Computed values

crystal, theory, remark, theoretical slab bandgap [eV]
amorphous SiO2/largely crystalline HfO2 with an oxide layer of 50% Li and 50% Ti, r²SCAN with HSE06's opening, a learned potential made the glass, 4.267
SiO2(amorphous)/HfO2(largely crystalline) with a layer of 50% Ac–50% Ge mixed oxide, r²SCAN with HSE06's opening, a learned potential made the glass, 4.718